Calculated properties

Calculations on polar orthorhombic ZrO2 (space group 29) with cation-site Al at 6.25% and compensating O vacancies on 1.56% of the O sublattice ((001) thin film, -1% epitaxial strain, one Zr30Al2O63 SQS supercell, lowest unconstrained path found for ferroelectric switching of 32 f.u.) with r²SCAN+rVV10 (remark: not checked against measurements) yield a ferroelectric switching barrier of 41.7 meV per formula unit.